We ran HSE06 on Y2C in P63/mmc (remark: doubtful: it includes the strain energy of another functional's geometry) and found that its ΔH_f is -0.38 eV atom⁻¹.

When Zr3TiP2Te4 in Pm is calculated with r2SCAN+D3(BJ), the ΔH_f is -1.22 eV atom⁻¹.

When HgAgCuSiSeTe3 in P1 is calculated with PET-OMAD-S (machine-learned potential) (remark: without LO-TO splitting), the maximum zone-center phonon frequency (no LO-TO splitting) is 365 1/cm.

When ordered Hf0.5Zr0.5S2 in P-3m1 ((0001) plane strained biaxially by +2.25%) is calculated with LDA, the E_strain is 10.32 meV per atom and the average in-plane stress (tensile positive) is 3.595 GPa.

When ordered Cd0.2Zn0.8S in R3m (sheared by +5.4% between the [0001] and [11-20] axes) is calculated with PBEsol (remark: without LO-TO splitting), the maximum zone-center phonon frequency (no LO-TO splitting) is 342 1/cm.

When Mg2PbSiP4 in I-4 is calculated with HSE06, the theoretical smallest direct gap is 2.041 eV and the harmonic mean of the directional hole effective masses is 0.346 m_0.

When SnInCu2Ag2 in I4mm is calculated with LDA, the V/N is 17.2 A^3/atom.

We ran r2SCAN on GaCo3Sc2 in R-3m and found that its N(E) within ~0.2 eV of E_F is 1.138 states/eV per atom.

When Al2VTi3N2 in P3m1 is calculated with PBEsol, the bulk modulus is 171 GPa.

When Al2Be2Si2P5N in P1 (-3.6% [100] uniaxial strain) is calculated with r2SCAN, the V/N is 15.6 A^3/atom.

When TaTl2SI5 in I4mm is calculated with optB88-vdW, the ΔH_f is -0.93 eV atom⁻¹.

We ran HSE06+D3 on BSe in Fmm2 (remark: without LO-TO splitting) and found that its maximum zone-center phonon frequency (no LO-TO splitting) is 1016 1/cm.

When Pt2Te in P6_3/mmc (+4.5% [1-100] uniaxial strain) is calculated with PBEsol, the theoretical bandgap energy is 0.00 eV.

When Zn2LiCsP2 in P-3m1 is calculated with PBEsol, the Debye temperature Θ_D from the average sound velocity is 303.8 K.

We ran PBEsol on CuInSO in C2/m and found that its bulk modulus is 92 GPa.

When Be4NaP3 in R-3m is calculated with r2SCAN, the V/N is 14.4 A^3/atom.

We ran HSE06 on ZrLa2SrO6 in R3 and found that its theoretical bandgap energy is 5.74 eV.

When IrLu2MgO6 in R-3 is calculated with PBEsol, the bulk modulus is 121 GPa.

We ran HSE06 on CdCs2S2 in Ibam (biaxially strained by +1.6% in the (010) plane, cell otherwise fixed) and found that its theoretical bandgap energy is 3.18 eV.

As measured, unstrained Cu2ZnSiS4 (α, orthorhombic) has a band gap of 3.04 eV. We ran BEEF-vdW on wurtzite-kesterite copper zinc silicon sulfide ((001) plane strained biaxially by +1.5%) and found that its theoretical bandgap energy is 1.73 eV.

We ran TPSS on chalcopyrite magnesium silicon nitride and found that its ΔH_f is -1.23 eV atom⁻¹.

We ran PBEsol+SOC on Al2Ni5Co in I4/mmm and found that its total magnetic moment per atom is 0.31 μB/atom.

We ran r2SCAN on Sn2In5MgNi4 in P-42m and found that its V/N is 19.4 A^3/atom.

When TiGe2O6 in P-31m is calculated with r2SCAN+D3(BJ), the ΔH_f is -2.30 eV atom⁻¹.